DFT-r2SCAN run on Ti2Pd2GaBi (I-42d) finished: K/G = 2.72, longitudinal sound velocity v_L = 4.66 km/s, transverse acoustic velocity = 2.31 km/s, mean sound speed = 2.60 km/s, T_D = 289 K, theoretical minimum κ_L = 0.72 W m-1 K-1
DFT-r2SCAN run on SrAg2P4O12 (P4/nbm) finished: K/G = 2.55, longitudinal sound velocity v_L = 5.35 km/s, transverse acoustic velocity = 2.71 km/s, mean sound speed = 3.04 km/s, T_D = 383 K, theoretical minimum κ_L = 1.1 W m-1 K-1
r²SCAN+rVV10 run on (NH4)2Nd2(CO3)(C2O4)3·2H2O (P-1) finished: K/G = 2.26, longitudinal sound velocity v_L = 4.63 km/s, transverse acoustic velocity = 2.44 km/s, mean sound speed = 2.73 km/s, T_D = 379 K, theoretical minimum κ_L = 1.1 W m-1 K-1
r²SCAN+rVV10 run on C12H8CdN8S2 (P-1) finished: K/G = 1.83, longitudinal sound velocity v_L = 3.82 km/s, transverse acoustic velocity = 2.15 km/s, mean sound speed = 2.39 km/s, T_D = 315 K, theoretical minimum κ_L = 0.89 W m-1 K-1
r²SCAN+rVV10 run on C19H24Cl2N2O9 (P1, No. 1) finished: K/G = 2.49, longitudinal sound velocity v_L = 3.69 km/s, transverse acoustic velocity = 1.88 km/s, mean sound speed = 2.11 km/s, T_D = 299 K, theoretical minimum κ_L = 0.94 W m-1 K-1
DFT-r2SCAN run on Ti2WMoC3 (Cm, No. 8) (remark: metallic, and in good metals electrons carry most of the heat) finished: K/G = 1.54, longitudinal sound velocity v_L = 7.32 km/s, transverse acoustic velocity = 4.32 km/s, mean sound speed = 4.78 km/s, T_D = 635 K, theoretical minimum κ_L = 1.8 W m-1 K-1
DFT-r2SCAN run on fluor-topaz (Al2SiO4F2) finished: K/G = 1.42, longitudinal sound velocity v_L = 9.47 km/s, transverse acoustic velocity = 5.71 km/s, mean sound speed = 6.31 km/s, T_D = 886 K, theoretical minimum κ_L = 2.6 W m-1 K-1 [experiment: longitudinal speed of sound = 9.55 km/s (topaz), transverse speed of sound = 5.3 km/s (topaz)]
DFT-r2SCAN run on InB5O8(OH)2 (C2, No. 5) finished: K/G = 1.72, longitudinal sound velocity v_L = 9.54 km/s, transverse acoustic velocity = 5.46 km/s, mean sound speed = 6.06 km/s, T_D = 904 K, theoretical minimum κ_L = 2.9 W m-1 K-1